First-principles data

* Ca4PdAu3 in I4/mmm: DFT-r2SCAN unsigned quadrupole coupling constant (QCC) of Pd 17.9 MHz, position of the highest-frequency peak in the palladium NQR spectrum 5.36 MHz
* Tl2NiPd3Se6 in P-3m1: DFT-r2SCAN m_h (∥ ab) 0.42 m₀, hole mass parallel to the c-axis 0.18 m₀
* MnN2F2 in C2/m: r2SCAN+rVV10 shifted to the HSE06 gap static index of refraction (electronic only) 1.46, high-frequency dielectric constant 2.13, refractive index at 589 nm 1.47, double refraction at long wavelengths 0.107, birefringence at 589 nm 0.111, reciprocal dispersive power 76
* Sr2PdZn2 in C2/m: DFT-r2SCAN density of states at the Fermi level 0.59 per eV per atom
* V2Cr4Ge3C3 in C2/c: DFT-r2SCAN average partial charge on vanadium by Bader partitioning 1.32 e, average partial charge on chromium by Bader partitioning 1.03 e, average partial charge on germanium by Bader partitioning -0.64 e, average partial charge on carbon by Bader partitioning -1.62 e
* KRhHfS3 in P2_1/m: DFT-r2SCAN reflectivity at 450 nm 27 %, reflectivity at 550 nm 21 %, reflectivity at 633 nm 19 %, reflectivity at 650 nm 19 %
* PtAuZn6 in R-3m: DFT-r2SCAN average partial charge on platinum by Bader partitioning -1.18 e, average partial charge on gold by Bader partitioning -0.99 e, average partial charge on zinc by Bader partitioning 0.36 e
* RbCrP2SeS6 in C2: r2SCAN+rVV10 unsigned quadrupole coupling constant (QCC) of Cr 2.15 MHz, position of the highest-frequency peak in the chromium NQR spectrum 1.08 MHz, V_zz(P) 2.29 ×10²¹ V/m², quadrupole asymmetry parameter for phosphorus 0.40, V_zz(Se) -47.3 ×10²¹ V/m², quadrupole asymmetry parameter for selenium 0.47
* MnCu4Ga in Cmmm: DFT-r2SCAN interband imaginary permittivity ε″ at 0.5 eV 33, interband imaginary permittivity ε″ at 0.75 eV 20, interband imaginary permittivity ε″ at 1 eV 19, interband imaginary permittivity ε″ at 1.25 eV 16, interband imaginary permittivity ε″ at 1.5 eV 17, interband imaginary permittivity ε″ at 2 eV 13
* LiSrGaN2 in C2/m: DFT-HSE06 calculated band gap E_g 3.17 eV
* TaNb3V in C2/m: DFT-r2SCAN E_form 0.02 eV per atom
* La2Pt6ZnP in Pmmn: DFT-r2SCAN lanthanum 5d density of states at the Fermi energy per eV per lanthanum atom 0.52, lanthanum 4f density of states at the Fermi energy per eV per lanthanum atom 0.057, platinum 5d density of states at the Fermi energy per eV per platinum atom 0.36, zinc 3d density of states at the Fermi energy per eV per zinc atom 0.023, phosphorus 3p density of states at the Fermi energy per eV per phosphorus atom 0.50
* PrCoGa in Pnma: DFT-r2SCAN average partial charge on praseodymium by Bader partitioning 1.24 e, average partial charge on cobalt by Bader partitioning -0.59 e, average partial charge on gallium by Bader partitioning -0.65 e
* YRh2Ga in Fm-3m: DFT-r2SCAN Bader volume averaged over Y sites 12.7 Å³, Bader volume averaged over Rh sites 19.4 Å³, Bader volume averaged over Ga sites 14.3 Å³
* ErCl3 (erbium trichloride) in C2/m: DFT-HSE06 (remark: 4f levels left out) calculated smallest direct band-gap energy E_g,dir 6.16 eV
* Ba2CaNpO6 in P21/c: DFT-r2SCAN net magnetization 0.10 μB/atom
* C30H30O4 in P-1: r2SCAN+rVV10 shifted to the HSE06 gap n at 589 nm along the indicatrix axis 18° from the crystallographic c axis 0.28, refractive index at 589 nm in a direction 28° from the b axis 1.84, real part of the refractive index at 589 nm with the electric field 59° off the a axis 1.99
* MnFeAl2 in Cmmm: DFT-r2SCAN manganese 3d density of states at the Fermi energy per eV per manganese atom 0.47, iron 3d density of states at the Fermi energy per eV per iron atom 0.52, aluminum 3p density of states at the Fermi energy per eV per aluminum atom 0.20
* La3CoSi3 in C2/m: DFT-r2SCAN logarithmic derivative of the magnetic moment with respect to volume 1.31, modulus of hydrostatic compression 61.5 GPa
* GeIrTe in P2_1: DFT-HSE06 calculated band gap E_g 0.99 eV
* LiTl4Ni4O12 in P1: r2SCAN+U net spin magnetic moment including spin–orbit interaction 5.00 μB per formula unit
* Sc8Ge3BiTe4 in R-3m: DFT-r2SCAN volume per atom 24.1 Å3/atom
* Ti2MoMn3 in P4/mmm: DFT-r2SCAN interband imaginary permittivity ε″ at 3 eV 30, interband imaginary permittivity ε″ at 5 eV 13
* C14H8Cl2O2 in P2/c: r2SCAN+rVV10 average electron effective mass 7.00 m₀